{"compound": "PtZr4Ge", "space_group": "I422", "method": "DFT-LDA", "formation energy from the elements [eV atom⁻¹]": -0.76}
{"compound": "Al8AuPt3", "space_group": "Pm-3m", "method": "PET-MAD-S 1.6 (machine-learned potential)", "formation energy from the elements [eV atom⁻¹]": -0.84}
{"compound": "Al2CuZnAg4", "space_group": "Cmmm", "method": "HSE06 hybrid DFT", "formation energy from the elements [eV atom⁻¹]": -0.06}
{"compound": "Zn3AgCu2Pd6", "space_group": "P-1", "method": "SG4", "formation energy from the elements [eV atom⁻¹]": -0.25}